Calculated properties

Compound  Symmetry  Case  Method  Remark  Result
CoFeB  Ima2  -  MACE-MPA-0 (machine-learned potential)  -  speed of sound (shear waves, polycrystal) 4.360 km/s; θD^el 697.5 K
FeNaI4  I-4  -  r²SCAN  not the ground state; without LO-TO splitting  highest optical phonon frequency at Γ 237 cm-1
AgAu3Ti2  P4mm  on the lattice of Sc2Au3Ag  HSE  -  average DOS within approximately ±0.2 eV of the Fermi level 0.362 states/eV per atom; spin polarisation of the electronic states near the Fermi level 16.54 %; highest spin moment of any atom 0.908 μ_B
ordered Mg0.4Zn0.6Se0.4Te0.6  R3m  -  PET-MAD-S 1.6 (machine-learned potential)  -  atomic volume 27.9 A^3/atom
CuAg3Br4  P-43m  -  r²SCAN  -  calculated band gap 0.88 eV
PtHfS2Se2  C2/m  -  r²SCAN  doubtful: it includes the strain energy of another functional's geometry  ΔEf -1.01 eV atom⁻¹
InBN2  P-4m2  -  GGA-PBEsol  -  average electron effective mass 0.16 mₑ
NbHf2Te2  I4/mmm  -  HSE06+D3(BJ)  -  atomic volume 21.9 A^3/atom